Computed values

TiBr2I2 (Cmmm) by SCAN => reciprocal of the direction-averaged inverse hole effective mass 1.560 m_e
Bi2GeO5 (Cmc21), -1% biaxial strain in the (100) plane by DFT-PBEsol => reciprocal of the direction-averaged inverse hole effective mass 1.491 m_e, E_strained − E_unstrained 1.246 meV per atom, average in-plane stress (σxx + σyy)/2 (tensile > 0) -1.131 GPa
C2 Hg1 N2 O2 (C2/m) by r²SCAN+D4 (remark: doubtful) => reciprocal of the direction-averaged inverse hole effective mass 1.571 m_e
AgInSe2 (P42/m), -1% uniaxial strain along [100] by vdW-DF2 => reciprocal of the direction-averaged inverse hole effective mass 1.242 m_e
ZrTi3O8 (Pm), +1.2% uniaxial strain along [010] by DFT-r2SCAN => reciprocal of the direction-averaged inverse hole effective mass 1.504 m_e, E_strained − E_unstrained 1.551 meV per atom, σ_uniaxial (tensile > 0) 3.550 GPa
moissanite-6H (carborundum), [1-100]–[11-20] shear strain: +2.25% by DFT (LDA) => reciprocal of the direction-averaged inverse hole effective mass 0.699 m_e, median ħω of optical transitions 7.307 eV, E_strained − E_unstrained 3.145 meV per atom, τ 4.381 GPa; vs lab value: unstrained SiC (6H, P63mc): hole mass 1 m_e
Ruddlesden-Popper Ba2SnO4 (I4/mmm), +2% uniaxial strain along [110], other dimensions held by DFT-r2SCAN (remark: doubtful: two programs disagree under PBEsol) => reciprocal of the direction-averaged inverse hole effective mass 2.012 m_e
O8 Sb2 Sr1 Ti1 (C2/c) by DFT-r2SCAN (remark: doubtful) => reciprocal of the direction-averaged inverse hole effective mass 5.345 m_e
CdScAlSe2Te2 (C2) by DFT-r2SCAN => reciprocal of the direction-averaged inverse hole effective mass 0.916 m_e
O2 Pb2 Se2 Zr1 (I4/mmm), uniaxially strained by +2% along [110] by r²SCAN+SOC => reciprocal of the direction-averaged inverse hole effective mass 0.258 m_e, E_strained − E_unstrained 5.089 meV per atom, σ_uniaxial (tensile > 0) 3.917 GPa
HfO2 (Pmn21), +1.12% shear strain between [100] and [010] by DFT (LDA) (remark: doubtful) => reciprocal of the direction-averaged inverse hole effective mass 3.299 m_e
X2-yttrium monosilicate, (001) plane strained biaxially by -2% by DFT-PBEsol (remark: doubtful) => reciprocal of the direction-averaged inverse hole effective mass 2.107 m_e
C4H6N6O3 (C2/c) by rVV10 (remark: doubtful) => reciprocal of the direction-averaged inverse hole effective mass 4.383 m_e
CIN (P4/nmm) by rVV10 => reciprocal of the direction-averaged inverse hole effective mass 1.441 m_e, elastic stiffness c11 6.74 GPa, elastic stiffness c12 9.12 GPa, elastic stiffness c13 6.74 GPa, elastic stiffness c33 100.5 GPa
alpha-nickel(II) molybdate by DFT-HSE06 (remark: doubtful) => reciprocal of the direction-averaged inverse hole effective mass 1.558 m_e
C6H6AlIO2 (P-1) by DFT (LDA) (remark: doubtful) => reciprocal of the direction-averaged inverse hole effective mass 2.746 m_e
Ba1 Hf1 Se3 (Amm2) by WC (remark: doubtful: the gap is so narrow that the bands may be inverted) => reciprocal of the direction-averaged inverse hole effective mass 0.453 m_e
PbSrBiSbO6 (F-43m) by vdW-DF-cx => reciprocal of the direction-averaged inverse hole effective mass 0.706 m_e
Ca2TaN3 (C2/m) by DFT-r2SCAN => reciprocal of the direction-averaged inverse hole effective mass 0.548 m_e
Cl3 Cs1 (R-3m) by DFT-PBEsol => reciprocal of the direction-averaged inverse hole effective mass 1.980 m_e, elastic stiffness c11 10.77 GPa, elastic stiffness c12 9.40 GPa, elastic stiffness c13 7.21 GPa, elastic stiffness c33 10.24 GPa
Mg1 Pb1 Se1 Te1 (Pmn21) by SCAN => reciprocal of the direction-averaged inverse hole effective mass 0.445 m_e
In3GaTe4, sheet by DFT (LDA) => reciprocal of the direction-averaged inverse hole effective mass 2.439 m_e
C10H5Cl2NO2 (P-1), at 3 GPa by mBJ (remark: doubtful) => reciprocal of the direction-averaged inverse hole effective mass 4.839 m_e
SrMgBi4O8 (Cm) by TASK (remark: doubtful) => reciprocal of the direction-averaged inverse hole effective mass 1.593 m_e
α-AgGaO2 (R-3m), +0.8% uniaxial strain along [0001] by DFT-PBEsol (remark: doubtful) => reciprocal of the direction-averaged inverse hole effective mass 0.654 m_e
Ge2 H8 N1 O2 P1 (P21/c) by r²SCAN+D3(BJ)-ATM (remark: doubtful) => reciprocal of the direction-averaged inverse hole effective mass 4.134 m_e
Mg2 Pb1 Se2 Te1 (Immm), uniaxially strained by +1.5% along [001] by DFT-r2SCAN => reciprocal of the direction-averaged inverse hole effective mass 0.150 m_e, E_strained − E_unstrained 1.571 meV per atom, σ_uniaxial (tensile > 0) 1.302 GPa
C2H6S2 (P212121), [100]–[010] shear strain: +4.5% by rVV10 => reciprocal of the direction-averaged inverse hole effective mass 4.155 m_e, E_strained − E_unstrained 0.415 meV per atom, τ 0.262 GPa
SrZrO3 (strontium zirconium oxide) (Cmcm), at a pressure of 2.5 GPa by DFT-PBEsol (remark: doubtful) => reciprocal of the direction-averaged inverse hole effective mass 1.798 m_e
SrCaSn2O6 (P4/mmm) by mBJ (remark: doubtful) => reciprocal of the direction-averaged inverse hole effective mass 1.235 m_e
Ge1 Sb1 Se1 (C2/m) by r²SCAN+D3(BJ) (remark: doubtful: the gap is so narrow that the bands may be inverted) => reciprocal of the direction-averaged inverse hole effective mass 0.236 m_e
Mg5 S2 Se1 Te2 (C2/m) by EV93 => reciprocal of the direction-averaged inverse hole effective mass 0.439 m_e